Computed values

* Fe₂Si₂O₇ (space group C2/m, #12): r2SCAN+U shear modulus 76 GPa, Young's modulus 201 GPa
* CrWNb₃SiB₂ (space group Fmm2, #42): r2SCAN meta-GGA shear modulus 170 GPa, Young's modulus 418 GPa